| Formula | Symmetry | Case | Method | Remark | Result |
|---|---|---|---|---|---|
| reconstructed hydroxylated tetragonal SrTiO3(001), SrO-terminated, with OH bridging two Sr and lattice OH, after adsorbing 6.6 HCl per nm² | - | surface area of 1.21 nm² per cell | r2SCAN+rVV10 | a rebuilt layer, which a real surface needn't reach; from a provisional projection | mean ICOHP of the intact Sr–O back bonds before modification, for surface Sr bonded to 1 Cl of the added atoms -0.74 eV; final-state average ICOHP of the unbroken back bonds to O of surface Sr atoms having 1 added Cl neighbours -0.63 eV |
| gas-phase oxidative addition of CH3OH to the rhodium complex Rh(hfac)(CO), yielding RhH(CH3O)(hfac)(CO) | - | hfac: hexafluoroacetylacetonate | ωB97X-D3(BJ) | - | Hirshfeld atomic charge q(Rh) in the product 0.47 e |
| bare Pd(111) | - | F atom (bonded to 3 Pd of the surface) of reacted NF3 (split into F2N (on Pd) and F (on Pd)), coverage 0.95 per nm² | r2SCAN ΔSCF on r2SCAN+rVV10 geometries | its lab check passed, but had no case like this; other products may be lower | F 1s BE (vs. EF, one-point calibration to experiment) 682.01 eV |
| In2O3 (cubic, Ia-3) with a substitutional S content of 9.5×10²⁰/cm³ (2.08% of O lattice sites) | - | periodic neutral impurities, r2SCAN lattice of the undoped host | r²SCAN | not checked against measurements | mean lattice strain Δa/a on cell relaxation 0.445 %; relative change in lattice parameter per unit dopant concentration 4.66 Å^3; theoretical band gap change due to dopant-induced lattice strain alone -0.076 eV |
| bare w-ZnO(10-10) | - | ordered monolayer of the amine C6H7N (R-NH2 → RNH2*, R = phenyl), coverage 3.98 molecules nm⁻², 2 per surface cell | rev-vdW-DF2 | this kind of calculation missed its lab check; such changes were mostly too negative | coating-induced vacuum level shift without band bending -1.92 eV |
| zinc-blende AlP | - | Er substituting for Al, optimal growth conditions for doping, Er at -2.17 eV and Al at 0 eV on a chemical-potential scale where the pure elements are 0 | r2SCAN with HSE06 band edges | the defect may not keep this charge in a larger cell; the guest's 4f shell is frozen; not checked against measurements | formation energy at the VBM for charge state -1 5.04 eV |
| AlN(10-10) with one OH adsorbed at each top-layer Al site and one H at each top-layer N site | - | surface O atom (bonded to H and Al, and to Ti of the adsorbate; donating an H bond to O; level with the adsorbate-free surface's top heavy atom; one of 2 alike) beside intact adsorbed TiCl4, adsorbed at an areal density of 1.08/nm² | HSE06 ΔSCF on r2SCAN+rVV10 geometries | its lab check passed, but had no case like this; the surface is metastable, as it has a lower form | O 1s binding energy (referenced to the vacuum level of the adsorbate-free surface, calibrated to one measured line) 536.91 eV |
| Mo | Im-3m, no. 229 | Ga replacing Mo at a ⟨100⟩ dislocation of edge character, b = ⟨100⟩, ξ ∥ ⟨011⟩, (011) glide plane, defect repeated periodically every 8.9 Å along the line | r2SCAN on PBEsol geometries | this method missed its lab check in other metals | segregation energy to the dislocation, sign chosen so that positive means attraction 1.28 eV |
| protonolysis reaction WF4I2(g) + HI(g) → WF3I3(g) + HF(g) | - | - | ωB97X-D3(BJ) | - | length of the newly formed W–I bond in the first product 2.60 angstrom; BO_Mayer(W–I) of the new bond in product 1 1.27; W Hirshfeld charge (first product) 0.61 e; H-F distance (new bond, second product) 0.93 angstrom; Mayer bond index for the H-F bond formed in the second product 0.97 |
| 5-atom zinc nucleus on the clean TiC(100) surface | - | best structure from the search, no reaction with the substrate | r2SCAN+rVV10 | this method missed its lab check | Eb = [n E_adatom/slab − E_cluster/slab − (n − 1) E_slab]/n 0.89 eV; detachment energy of one atom to an isolated adatom 1.09 eV; energy per atom relative to the bulk metal 0.38 eV; per-atom atomization energy of the supported cluster, to free atoms and the bare surface 1.31 eV; energy to split into supported clusters of 3 and 2 atoms 1.14 eV |
| TiN | Fm-3m | cleavage through a sheet of Ta on Ti sites in the (100) plane, 2.79 Ta per nm² or 1 per 4 primitive cells of the plane, neutral cell, cut between atomic planes 2.12 Å apart, with Ti and N outermost on both sides | RPBE on rescaled r2SCAN geometries | not checked against measurements | change in relaxed cleavage energy per tantalum atom (energy of segregation from the crystal to the cleaved surface, negative means embrittlement) -0.21 eV; relative change in relaxed work of separation with respect to the pure crystal -4.6 %; relaxed work of separation W_sep (both surfaces combined) 1.95 J m⁻² |
| tetragonal (P42/nmc) Hf0.5Zr0.5O2 with Se on 1.56% of the anion sites | - | stress-free, one quasi-random Hf16Zr16O63Se cell | r2SCAN+rVV10 | not checked against measurements; the tetragonal cell is distorted, and is tetragonal only on average | Hill-averaged bulk modulus 170 GPa; VRH shear modulus 43 GPa |
| β-Si3N4(0001) with NH2 and NH coverages of 6.0 and 6.0 nm⁻² | - | band of the Si-N stretch of NH2 bonded to Si (2 modes per cell) at the reacting site after the step N-H* + Mo(NtBu)2(NMe2)2 → N-Mo(NtBu)2(NMe2)* + HNMe2, in-plane cell area of 1.5 nm² | PBEsol | such values missed their lab check in r2SCAN+rVV10; the product may have lower forms | harmonic freq. (intensity-weighted avg.) 835 1/cm |
| low quartz (SiO2) | - | Cu-C pair (Cu_i–C_O), total magnetic moment 1 μB for q = -2 and 0 μB for q = -3, metastable configuration at q = -3 | HSE06 | one charge is never the lowest (negative U); an unsure charge correction | configuration coordinate displacement ΔQ for the -2/-3 transition 5.20 amu^½ Å; ΔR_max between charge states -2 and -3 0.47 angstrom |
| the gas-phase protolysis MoH2(EtCp)2 + HCOOH → MoH(EtCp)2(HCOO) + H2 | - | - | transition-state theory with Eckart tunneling on ωB97M-V//ωB97X-D3(BJ) | this method missed its lab check on rates | log10 per-collision reaction probability (HPL, 100 °C) -24.3; log10 per-collision reaction probability (HPL, 200 °C) -20.3; log10 per-collision reaction probability (HPL, 300 °C) -17.7; log10 per-collision reaction probability (HPL, 400 °C) -15.8 |
| monoclinic ZrO2 | P21/c | Ge on Zr's site next to Ta on Zr's site, charge 0, spin 1/2, about C1 symmetry, nucleus: O with 1 Ta at 2.07 Å and 2 Zr at 2.12 to 2.20 Å, 2.61 Å from the atom with the most spin | DD-PBE0 on HSE06 geometries | this charge is never the stable one | isotropic ¹⁷O HFCC -48.6 MHz; ¹⁷O anisotropic HFCC A_aniso (A∥ = A_iso + 2A_aniso) -7.44 MHz; oxygen-17 quadrupole coupling constant (QCC) -1.36 MHz; net spin within the atom's Voronoi cell 0.061 electrons |
| zinc indium gallium oxide ZnInGaO4 | R3m, no. 160 | Sb substituting for Zn, ordered model, q = +2, 1 unpaired electron(s), no phonon–free-carrier scattering, 1×10²⁰ cm⁻³ defects, direction-averaged | r2SCAN + T-matrix and Boltzmann transport | this method missed its lab check on dopants that give free carriers; the defect's scattering is probably a little low; leaves out scattering by the defect's spin or reorientation; the real, disordered material conducts heat much less well | lattice thermal conductivity at room temperature with defect scattering from force-constant changes only 13.0 W/(m K) |
| a single Ta adatom at a close-packed step of Rh(100) | - | - | RPBE | the same calculation in r2SCAN+rVV10 missed its lab check on barriers | Ed on the upper terrace (hop mechanism) 1.320 eV; hop barrier for an adatom attached at the step's foot, moving along the step 0.832 eV; barrier for adatom descent by rolling over the step edge, from the upper-edge site 1.887 eV; Schwoebel barrier for hopping over the step edge (descent saddle less terrace saddle) 0.857 eV; activation energy for step descent via the exchange mechanism, starting at the upper edge 0.617 eV; ESB for descent by exchange (descent transition state relative to terrace transition state) -0.413 eV |
| interstitial H at the (113) twin grain boundary in C54-phase TiSi2 | - | area per solute 0.72 nm², axis convention a < b < c | PBEsol | not checked against measurements; the fracture surfaces are metastable | Rice-Wang change in work of separation per solute atom, solute at its most stable site on either fracture surface (negative if embrittling) -0.94 eV |
| reaction SiOCH3* → CH3O* + Si* on Si-terminated ZrSi2(021) (axes c < a < b) | - | - | rev-vdW-DF2 | - | TS O···Si distance (bond cleavage) 2.22 angstrom; magnitude of the imaginary frequency at the transition state in the rigid-slab approximation 280 1/cm; net QTAIM charge on the adsorbate in the transition state -0.48 e; zero-point vibrational energy correction to the forward reaction barrier -0.03 eV |
| Al(CH3CH(CH2)CH3)2(Cp)* → Al(CH3CH(CH2)CH3)(Cp)* + CH3CH(CH2)CH3* on the Al/Rh-terminated RhAl(110) surface | - | - | RPBE//rev-vdW-DF2 | an adsorbate's ring lies on the surface, and has nearly left its metal | activation energy from the adsorbed reactant 0.34 eV |
| V_O carrying 2 extra H atoms near the Si4O5N2/Si(001) heterointerface | - | 1.5 Å into the a-Si4O5N2 from interface 1 | HSE06 | one site in one model; not checked against measurements | binding energy (positive if bound) relative to 2 separate atoms of interstitial H 4.3 Å into the amorphous Si4O5N2 (Fermi level at the VBM of Si) 1.36 eV; binding energy (positive if bound) relative to 2 separate atoms of interstitial H 4.3 Å into the amorphous Si4O5N2 (Fermi level at mid-gap of Si) 2.49 eV; binding energy (positive if bound) relative to 2 separate atoms of interstitial H 4.3 Å into the amorphous Si4O5N2 (Fermi level at the CBM of Si) 1.73 eV |
| C-for-Si substitution in the near-interface region of the SiO2/4H-SiC(11-20) stack | - | mixed C/O coordination (1 C, 3 O), 0.6 Å inside a-SiO2 from interface 2 | HISS | one site in one model; involves a charge that breaks a bond of the interface's own; its depth differs with its charge; the same calculation in HSE06 missed its lab check | E(-1/-2) − EV in terms of the 4H-SiC valence band edge 3.20 eV |
| uncovered (0001) surface of the hexagonal phase of La2O3 | - | ordered monolayer of the amine C10H6F17N (R-NH2 → RNH2*, R = 1H,1H,2H,2H-perfluorodecyl), coverage 3.74 molecules nm⁻², 2 per surface cell | optB88-vdW on rev-vdW-DF2 geometries | not checked against measurements | per-molecule reaction energy ΔEr (from the uncoated surface and gaseous reactant, ΔEr < 0 favorable) -1.91 eV |
| TaN(001)/a-Al2O3/TaN(001) stack with 4.8 extra O atoms per nm² | - | Al atom (bonded to 1 F at 1.71 Å and 3 O at 1.75 to 1.79 Å; bonded to the added F; 3.5 Å into the amorphous Al2O3 from the electrode's outer plane) at interstitial F (2.0 Å into the amorphous Al2O3 from the electrode's outer plane) in a stack | PBEsol ΔSCF on r2SCAN geometries | atoms' shifts narrowly missed their lab check; one small model of the interface; the stack has a lower, rebuilt form; the frozen core made Al's shifts 12% off in test molecules | Al 2p chemical shift relative to the same atom in the absence of the defect 0.49 eV; Al 2p core-level shift in the initial-state approximation, with respect to the same atom in the absence of the defect 0.24 eV; final-state component of the Al 2p CLS vs. the same atom in the defect-free cell 0.25 eV |
| cation-codoped polar orthorhombic ZrO2 containing La (6.25% of cation sites) and Nb (6.25% of cation sites) | - | (001) layer under equibiaxial strain of +2%, one Zr28La2Nb2O64 special quasi-random cell, domain-wall-free switching through Pbcm with oxygen displaced across the cation layers | LDA | not checked against measurements | ferroelectric switching barrier 124.5 meV per formula unit; energy of the switched state relative to the initial state, with the dopant sites unchanged 0.3 meV per formula unit; Ps along c (ΔP/2) 69.3 μC cm⁻² |
| gaseous Y(NHMe)3 | - | name: tris(methylamido)yttrium | binary-encounter-Bethe (BEB) theory on G0W0 levels//ωB97X-D3(BJ) | not checked against measurements | total cross section for ionization by electron impact at 8 eV 0.00184 Å²; total cross section for ionization by electron impact at 10 eV 1.03 Å²; total cross section for ionization by electron impact at 12 eV 2.48 Å²; total cross section for ionization by electron impact at 15 eV 5.09 Å²; total cross section for ionization by electron impact at 20 eV 10.2 Å²; total cross section for ionization by electron impact at 30 eV 16.9 Å² |
| magnesium oxide MgO | - | N-F pair (N_O–F_O), charge +1, spin 1/2, about C2 symmetry, nucleus: Mg with 4 O at 2.02 to 2.10 Å, 1 N at 2.10 Å and 1 F at 2.25 Å, 2.1 Å from the atom with the most spin, mean of 2 alike | PBEsol on HSE06 geometries | - | net spin within the atom's Voronoi cell -0.001 electrons |
| titanium silicide Ti5Si3 | P63/mcm, no. 193 | Os substituting for Ti, energetically preferred site among the inequivalent ones | r²SCAN | not checked against measurements | Os impurity formation energy, referenced to bulk Os and bulk Ti 0.16 eV |
| initially bare Si(100), with buckled dimers (p(2×2)), after adsorbing 13.5 F per nm² | - | reaction 1/2 F2(g) → F(surface), 1.18 nm² cell | HSE06//r2SCAN+rVV10 | r2SCAN+rVV10 missed its lab check on metals; a rebuilt layer, which a real surface needn't reach | mean reaction energy between zero coverage and this coverage -4.42 eV; average reaction energy from 10.2 per nm² to this coverage -4.05 eV |
| S replacing Co at the coincident-site interface formed by Si-terminated CoSi2(111) and Ta-terminated WC-type TaN(0001) | - | solute on the most compressed Co site, one per 0.86 nm², 7:12 cell match, 10.9° rotation, TaN strain -2.2% and -2.2% | r²SCAN | not checked against measurements; an idealized interface, with no sites tried inside the TaN | E_seg relative to a substitutional site in bulk CoSi2 (negative if bound) 0.75 eV |
| an N dangling bond (backed by two Si) with O in place of the N near the interface of Si3N4 on the polar faces of GaN | - | 2.5 Å into the amorphous Si3N4 from interface 2, the N face, (000-1), of GaN against Si3N4 | HSE06 | one site in one model; the glass itself may hold the carrier; this method missed its lab check | thermodynamic charge transition level ε(+2/+1) referenced to the GaN valence band maximum 0.66 eV |